First-principles data

In2GaAlN4 [Pm, no. 6], +2% uniaxial deformation along [001], cell otherwise fixed / HSE06@PBE / computed smallest direct gap 1.631 eV
Pb3Ti2SnO9 [P4mm, no. 99] / PBEsol / formation energy -2.10 eV per atom
Ge2Sb4Se3Te5 [R3m, no. 160], biaxial ε∥ = +0.75%, (0001) plane / rev-vdW-DF2 / energy relative to the unstrained cell 0.732 meV/atom / mean in-plane stress, positive in tension 0.550 GPa
Y2Ru2GeSi [Pmn21, no. 31], +1% [100] uniaxial strain / PET-OMat-S (machine-learned potential) / energy relative to the unstrained cell 0.642 meV/atom / uniaxial stress, positive in tension 1.133 GPa
PbSiCSn [P3m1, no. 156], at a pressure of 2 GPa / rev-vdW-DF2 / lattice constant a 3.282 Å / lattice constant c 17.43 Å / density 7.476 g/cm³ / mean distance to the nearest neighbour 2.364 Å / shortest distance from Si to its first shell of neighbours 1.828 Å / longest distance from Si to its first shell of neighbours 1.978 Å
Ag3Au5 [I4/mmm, no. 139], biaxial ε∥ = -1%, (110) plane / PBE / energy relative to the unstrained cell 1.013 meV/atom / mean in-plane stress, positive in tension -0.973 GPa
Sc4In2GaAlN8 [Cm, no. 8], +4.5% uniaxial deformation along [010], cell otherwise fixed / MACE-MPA-0+D3(BJ) (machine-learned potential) / energy relative to the unstrained cell 25.27 meV/atom / uniaxial stress, positive in tension 15.47 GPa
GeC [P63/mmc] / LDA (remark: doubtful: the gap is so narrow that the bands may be inverted) / electron effective mass 0.08 electron masses
Ga2AlAs3 [Cm, no. 8] / PBE / density 4.569 g/cm³ / mean distance to the nearest neighbour 2.483 Å / lattice constant a 15.07 Å / lattice constant b 4.053 Å / lattice constant c 9.677 Å / β of the conventional cell 105.8 °
Pb2HfZrO6 [P4/mmm, no. 123], at the lattice parameters of Pb2HfTiO6 / optB88-vdW / computed smallest direct gap 2.472 eV
ZrTa2C3 [P-3m1, no. 164], +1.6% [0001] uniaxial strain / r²SCAN (remark: without LO-TO splitting) / highest zone-center phonon 649 cm⁻¹
orthorhombic lanthanum cuprate / PBEsol / density of states within about 0.4 eV of the Fermi level 0.153 states/eV per atom